First-principles data

Crystal	Space group	Theory	Result
cubic AuLaSrZn	F-43m, cubic	r2SCAN	La 5d orbital occupancy per atom 2.7; band center ε_5d − E$_F$ of occupied La states -1.83 eV; La 4f orbital occupancy per atom 0.2; band center ε_4f − E$_F$ of occupied La states -1.41 eV; Au 5d orbital occupancy per atom 9.7; band center ε_5d − E$_F$ of occupied Au states -4.60 eV
monoclinic AlSc$_2$Si$_2$	C2/m, monoclinic	r2SCAN	Sc 3d orbital occupancy per atom 2.0; band center ε_3d − E$_F$ of occupied Sc states -1.88 eV; Al 3p orbital occupancy per atom 2.2; band center ε_3p − E$_F$ of occupied Al states -4.32 eV; Si 3p orbital occupancy per atom 3.1; band center ε_3p − E$_F$ of occupied Si states -3.51 eV
tetragonal Al$_4$AuPt$_3$Y$_2$	P-4m2, tetragonal	r2SCAN	Al 3p orbital occupancy per atom 2.3; band center ε_3p − E$_F$ of occupied Al states -3.42 eV
YRhAs	P-62m	r2SCAN	Y 4d orbital occupancy per atom 2.2; band center ε_4d − E$_F$ of occupied Y states -3.12 eV; Rh 4d orbital occupancy per atom 8.3; band center ε_4d − E$_F$ of occupied Rh states -2.60 eV; As 4s orbital occupancy per atom 1.5; band center ε_4s − E$_F$ of occupied As states -11.97 eV
Sr4AsCl5	C2/m	r2SCAN+rVV10	As 4s orbital occupancy per atom 1.8; normalized first moment of the occupied As 4s projected density of states about the VBM -8.77 eV; As 4p orbital occupancy per atom 5.0; normalized first moment of the occupied As 4p projected density of states about the VBM -0.62 eV; Cl 3p orbital occupancy per atom 5.8; normalized first moment of the occupied Cl 3p projected density of states about the VBM -4.35 eV
monoclinic CaO$_4$PTl	P2$_1$/m, monoclinic	r2SCAN+rVV10	Tl 6s orbital occupancy per atom 1.9; normalized first moment of the occupied Tl 6s projected density of states about the VBM -2.13 eV; Tl 6p orbital occupancy per atom 0.5; normalized first moment of the occupied Tl 6p projected density of states about the VBM -2.62 eV; P 3p orbital occupancy per atom 1.1; normalized first moment of the occupied P 3p projected density of states about the VBM -4.53 eV
tetragonal SbSn$_5$Te$_4$	I4/mmm, tetragonal	r2SCAN+rVV10	Sn 5s orbital occupancy per atom 1.8; band center ε_5s − E$_F$ of occupied Sn states -6.41 eV; Sn 5p orbital occupancy per atom 2.1; Sb 5s orbital occupancy per atom 1.7; band center ε_5s − E$_F$ of occupied Sb states -9.11 eV; Sb 5p orbital occupancy per atom 3.4
orthorhombic Ge$_3$NiY	Cmmm, orthorhombic	r2SCAN	Y 4d orbital occupancy per atom 2.2; band center ε_4d − E$_F$ of occupied Y states -2.89 eV; Ni 3d orbital occupancy per atom 8.9; band center ε_3d − E$_F$ of occupied Ni states -2.61 eV; Ge 4s orbital occupancy per atom 1.4; band center ε_4s − E$_F$ of occupied Ge states -9.20 eV
orthorhombic Co$_3$Cu$_4$Zr$_2$	Fmmm, orthorhombic	r2SCAN	Zr 4d orbital occupancy per atom 3.3; band center ε_4d − E$_F$ of occupied Zr states -2.66 eV; Co 3d orbital occupancy per atom 7.8; band center ε_3d − E$_F$ of occupied Co states -2.64 eV; Cu 3d orbital occupancy per atom 9.7; band center ε_3d − E$_F$ of occupied Cu states -3.39 eV
Y3GeTe2	C2/c	r2SCAN+rVV10	Y 4d orbital occupancy per atom 2.1; Ge 4s orbital occupancy per atom 1.4; band center ε_4s − E$_F$ of occupied Ge states -8.48 eV; Ge 4p orbital occupancy per atom 3.3; band center ε_4p − E$_F$ of occupied Ge states -2.01 eV; Te 5s orbital occupancy per atom 1.6
monoclinic Ag$_2$CuO$_4$Pt	P2/m, monoclinic	r2SCAN+U	Ag 4d orbital occupancy per atom 9.8; normalized first moment of the occupied Ag 4d projected density of states about the VBM -3.49 eV; Cu 3d orbital occupancy per atom 9.2; normalized first moment of the occupied Cu 3d projected density of states about the VBM -4.01 eV; Pt 5d orbital occupancy per atom 7.6; normalized first moment of the occupied Pt 5d projected density of states about the VBM -4.38 eV
monoclinic CaO$_6$PaRa$_2$	C2/m, monoclinic	r2SCAN	Pa 6d orbital occupancy per atom 1.8; band center ε_6d − E$_F$ of occupied Pa states -2.63 eV; Pa 5f orbital occupancy per atom 1.6; band center ε_5f − E$_F$ of occupied Pa states -1.48 eV; O 2p orbital occupancy per atom 4.9; band center ε_2p − E$_F$ of occupied O states -1.59 eV
hexagonal GeP$_2$Ru$_3$Sc$_3$	P-62m, hexagonal	r2SCAN	Ge 4p orbital occupancy per atom 2.8; band center ε_4p − E$_F$ of occupied Ge states -4.12 eV; P 3p orbital occupancy per atom 3.9; band center ε_3p − E$_F$ of occupied P states -4.15 eV
Hf4VRu5	P4/mmm	r2SCAN	Hf 5d orbital occupancy per atom 2.9; band center ε_5d − E$_F$ of occupied Hf states -3.17 eV; V 3d orbital occupancy per atom 3.7; band center ε_3d − E$_F$ of occupied V states -2.42 eV; Ru 4d orbital occupancy per atom 7.4; band center ε_4d − E$_F$ of occupied Ru states -2.99 eV
C19H17ClO2	P-1	r2SCAN+rVV10	C 2p orbital occupancy per atom 2.8; normalized first moment of the occupied C 2p projected density of states about the VBM -4.96 eV; H 1s orbital occupancy per atom 0.7; normalized first moment of the occupied H 1s projected density of states about the VBM -5.60 eV; O 2p orbital occupancy per atom 4.4; normalized first moment of the occupied O 2p projected density of states about the VBM -4.32 eV
LaAgAl3	Cmcm	r2SCAN	La 5d orbital occupancy per atom 2.3; band center ε_5d − E$_F$ of occupied La states -2.00 eV; La 4f orbital occupancy per atom 0.1; band center ε_4f − E$_F$ of occupied La states -1.61 eV; Ag 4d orbital occupancy per atom 9.7; band center ε_4d − E$_F$ of occupied Ag states -5.80 eV